First-principles data

Sc2TeS [R3m], -2% biaxial strain in the (11-20) plane; DFT-r2SCAN; frequency of the lowest Γ-point optical mode (negative values denote imaginary frequencies): 147.5 1/cm
BiSbSSe2 [Cm]; optB86b-vdW; average electron effective mass: 0.18 mₑ
NaYO2 [P6_3/mmc], -2% uniaxial deformation along [11-20]; DFT-PBEsol; low-frequency dielectric constant: 14.5
Rh [P6_3/mmc], (0001)-plane biaxial strain: -1%; DFT-PBEsol; bulk resistivity at room temperature: 6.6 μΩ-cm [expt.: unstrained Rh (Fm-3m): resistivity 4.5 μΩ cm (electrical conductivity)]